[r2SCAN with spin–orbit coupling] Sr₂Pb₂CuFeO₆ (No. 30): anisotropy constant K = 0.29 MJ/m³, magnetocrystalline anisotropy energy = 0.34 meV per magnetic atom
[r2SCAN+rVV10] ZnB12H12 (P-1): electron effective mass = 0.64 mₑ
[DFT-r2SCAN] TiTaMn₂ (No. 123): nearest-neighbour bond length d(Ta–Mn) = 2.61 angstrom, nearest-neighbour bond length d(Ti–Mn) = 2.61 angstrom
[DFT-r2SCAN] Ba₂PtSn₃ (No. 25): plasma frequency = 2.64 eV, vF,rms = 4.45 ×10⁵ m/s, interconnect figure of merit ρλ = 33.2 ×10⁻¹⁶ Ω m², smallest intraband plasma frequency = 2.04 eV, maximum plasma frequency = 3.26 eV, product of resistivity and electron mean free path along the most favourable axis = 24.3 ×10⁻¹⁶ Ω m²
[r2SCAN+rVV10] Na₃MnNp₂Te₆ (No. 12): magnetic moment = 1.00 μB/atom
[DFT-r2SCAN] Y₂Sc₂Ge₂C (No. 139): reflectance at 450 nm = 44 %, reflectance at 550 nm = 49 %, reflectance at 633 nm = 48 %, reflectance at 650 nm = 48 %
[DFT-r2SCAN] CrRh₃Ir₁₂ (No. 123): mean atomic volume = 14.0 Å^3/atom
[DFT-HSE06] Mg₂HfSnN₄ (No. 10): calculated band gap Eg = 2.81 eV
[DFT-r2SCAN] La3Y2Rh2 (C2/m): nearest-neighbour bond length d(Y–Rh) = 2.82 angstrom, nearest-neighbour bond length d(La–Rh) = 2.91 angstrom
[DFT-r2SCAN] Nb₁₃Au₃ (No. 38): mean net atomic charge of Nb from Bader analysis = 0.31 e, mean net atomic charge of Au from Bader analysis = -1.32 e
[DFT-r2SCAN] ScNi2Pt (P4/mmm): plasma frequency = 4.06 eV, vF,rms = 3.82 ×10⁵ m/s, interconnect figure of merit ρλ = 14.1 ×10⁻¹⁶ Ω m², smallest intraband plasma frequency = 3.96 eV, maximum plasma frequency = 4.26 eV, product of resistivity and electron mean free path along the most favourable axis = 12.3 ×10⁻¹⁶ Ω m²
[r2SCAN+rVV10] KPbBr₃ (No. 63): effective electron mass in the a direction = 0.35 mₑ, electron effective mass along [001] = 0.47 mₑ, effective electron mass in the b direction = 2.4 mₑ
[DFT-r2SCAN] LaMg4Zn2 (Cmmm): Vzz(La) = 8.85 ×10²¹ V/m², asymmetry parameter of the electric field gradient at La = 0.05, abs(CQ) for La = 44.1 MHz, max. NQR freq. (La) = 9.44 MHz, Vzz(Zn) = -1.30 ×10²¹ V/m², asymmetry parameter of the electric field gradient at Zn = 0.57
[DFT-r2SCAN] Ba₇Zr(BO₃)₆ (No. 148): calculated direct band gap deformation potential ∂Eg,dir/∂ln V = -2.78 eV, bulk modulus under hydrostatic loading = 56.3 GPa
[DFT-r2SCAN] La3Fe2Cu2Si4 (Immm): fractional change in magnetic moment per fractional change in volume = 1.01, bulk modulus under hydrostatic loading = 92.3 GPa
[DFT-r2SCAN] YMg₁₄Si (No. 38): E_form = -0.01 eV/atom
[DFT-r2SCAN] YFeRuGe₂ (No. 119): fractional change in magnetic moment per fractional change in volume = 0.65, bulk modulus under hydrostatic loading = 134 GPa
[DFT-r2SCAN] La₃Pt₂Ge₄ (No. 12): reflectance at 450 nm = 44 %, reflectance at 550 nm = 48 %, reflectance at 633 nm = 50 %, reflectance at 650 nm = 51 %
[DFT-r2SCAN] Ti₅In₂Bi (No. 139): calculated band gap Eg = 0.00 eV
[DFT-r2SCAN] Mg4AgGa2 (Cmmm): number of 4d electrons per silver atom in filled states = 9.8, band center ε_4d − EF of occupied Ag states = -5.56 eV, number of 4s electrons per gallium atom in filled states = 1.7, band center ε_4s − EF of occupied Ga states = -6.34 eV, number of 4p electrons per gallium atom in filled states = 3.3, band center ε_4p − EF of occupied Ga states = -2.68 eV
[DFT-r2SCAN] ZrRhIrCu (No. 47): Vzz(Zr) = 2.55 ×10²¹ V/m², asymmetry parameter of the electric field gradient at Zr = 0.49, abs(CQ) for Zr = 10.9 MHz, max. NQR freq. (Zr) = 3.12 MHz, Vzz(Rh) = -7.39 ×10²¹ V/m², asymmetry parameter of the electric field gradient at Rh = 0.30
[r2SCAN+rVV10] Rb₂Pt₃Se₄ (No. 69): effective electron mass in the a direction = 0.43 mₑ, electron effective mass along [001] = 0.73 mₑ, effective electron mass in the b direction = 1.9 mₑ
[DFT-HSE06] La₃WO₆(BO₃) (No. 173): calculated minimum direct energy gap = 4.88 eV, calculated band gap in the presence of spin-orbit coupling = 4.84 eV, calculated direct band gap with SOC = 4.85 eV
[DFT-HSE06] Na₆UMo₄O₁₈ (No. 2): calculated band gap Eg = 4.26 eV